Crystal & Symmetry & Functional & Result \\
\hline
triclinic NiCoSc10 & P-1 & SevenNet-0 (machine-learned potential) & shear modulus (Hill average) 13.59 GPa; Young's modulus (Hill average) 37.95 GPa; highest zone-centre vibration of the computed cell 188.5 cm⁻¹; energy of mixing from Sc5Co and Sc5Ni in the C2/m structure 1.081 meV/atom; Poisson's ratio (Hill average) 0.396; longitudinal speed of sound in a polycrystal 4.667 km/s \\
Mg3La3PdAu2 & P-62m & MACE-MPA-0 (machine-learned potential) & shear modulus (Hill average) 21.16 GPa; Young's modulus (Hill average) 56.71 GPa; elastic constant C11 82.62 GPa; elastic constant C12 35.93 GPa; elastic constant C13 55.36 GPa; elastic constant C33 75.37 GPa \\
tetragonal SnPbSr2O & P4/mmm & DFT-LDA & shear modulus (Hill average) 31.10 GPa; Young's modulus (Hill average) 79.23 GPa; highest zone-centre vibration of the computed cell 284.1 cm⁻¹; Poisson's ratio (Hill average) 0.274; longitudinal speed of sound in a polycrystal 3.796 km/s; transverse speed of sound in a polycrystal 2.119 km/s \\
orthorhombic V2ZnO6 & Amm2 & MACE-MPA-0 (machine-learned potential) & shear modulus (Hill average) 19.19 GPa; Young's modulus (Hill average) 52.23 GPa; Poisson's ratio (Hill average) 0.361; longitudinal speed of sound in a polycrystal 5.357 km/s; transverse speed of sound in a polycrystal 2.501 km/s; elastic Debye temperature 333.9 K \\
triclinic Sn2Sr3BaTe6 & P1 & PET-MAD-S 1.6 (machine-learned potential) & shear modulus (Hill average) 19.59 GPa; Young's modulus (Hill average) 48.36 GPa; highest zone-centre vibration of the computed cell 141.1 cm⁻¹; energy of mixing from Ba2SnTe3 and Sr2SnTe3 in the C2/c structure 6.748 meV/atom; Poisson's ratio (Hill average) 0.234; longitudinal speed of sound in a polycrystal 3.288 km/s \\
cubic PtGaAlIn6O8 & F-43m & HISS+SOC & shear modulus (Hill average) 68.55 GPa; Young's modulus (Hill average) 180.0 GPa; highest zone-centre vibration of the computed cell 665.2 cm⁻¹; energy of mixing from In6Ga2PtO8 and In6Al2PtO8 in the Fm-3m structure -0.215 meV/atom; Poisson's ratio (Hill average) 0.313; longitudinal speed of sound in a polycrystal 5.769 km/s \\
trigonal Ca2H3Cl & P-3m1 & DFT (PBEsol) & shear modulus (Hill average) 32.00 GPa; Young's modulus (Hill average) 78.71 GPa; elastic constant C11 98.77 GPa; elastic constant C12 37.98 GPa; elastic constant C13 20.03 GPa; elastic constant C33 87.46 GPa \\
tetragonal Al3Cu2Rh & P4/mmm & MACE-MPA-0 (machine-learned potential) & shear modulus (Hill average) 52.75 GPa; Young's modulus (Hill average) 141.0 GPa; elastic constant C11 167.9 GPa; elastic constant C12 129.1 GPa; elastic constant C13 125.3 GPa; elastic constant C33 207.7 GPa \\